When Cd4HgZnTe6 [P3m1, no. 156] is calculated with HSE06 hybrid DFT, the lowest optical phonon at the zone centre (negative if imaginary) is 18.36 cm⁻¹.

We ran r2SCAN meta-GGA on ReNiB2 [Amm2, no. 38] (remark: without LO-TO splitting) and found that its highest zone-center phonon frequency is 692 cm⁻¹.

When MgCu2Cd [Fm-3m] is calculated with HSE06 hybrid DFT, the volume is 15.8 Å³ per atom.

We ran DFT (PBEsol) on Li4TiSnO6 [C2/m, no. 12] and found that its hole mass (harmonic mean over directions) is 1.362 m_e and its highest zone-centre vibration of the computed cell is 674.2 cm⁻¹.

When La2N [P-3m1] is calculated with r2SCAN meta-GGA, the formation energy is -0.99 eV per atom.

When SrCaZnN2 [I4mm, no. 107] is calculated with DFT (PBEsol), the elastic constant C33 is 203.4 GPa, the elastic constant C44 is 24.34 GPa, the Poisson's ratio (Hill average) is 0.279, the longitudinal speed of sound in a polycrystal is 5.577 km/s, the transverse speed of sound in a polycrystal is 3.087 km/s and the elastic Debye temperature is 397.0 K.

We ran r2SCAN meta-GGA on tetragonal zircon BiVO4 [I41/amd] (+0.8% biaxial strain in the (001) plane) and found that its energy relative to the unstrained cell is 1.092 meV/atom and its mean in-plane stress, positive in tension is 1.486 GPa.

When SnHg2Zn2Te5 [R3m, no. 160] is calculated with DFT-LDA, the volume is 32.6 Å³ per atom.

When Sb3GaN2As2 [Amm2, no. 38] is calculated with DFT (PBEsol), the density of states within about 0.2 eV of the Fermi level is 0.230 states/eV per atom.

When PbGeSi2O8 [Immm, no. 71] is calculated with DFT (PBEsol), the formation energy is -1.88 eV per atom.

When CsCl-type LiPd [Pm-3m, no. 221] is calculated with DFT-LDA, the density of states within about 0.4 eV of the Fermi level is 0.341 states/eV per atom.

We ran DFT (PBEsol) on FeInAl2 [I4/mmm, no. 139] and found that its elastic constant C12 is 127.5 GPa, its elastic constant C13 is 76.58 GPa, its elastic constant C33 is 194.6 GPa, its elastic constant C44 is 39.23 GPa, its largest spin moment on one atom is 0.467 μB and its Poisson's ratio (Hill average) is 0.351.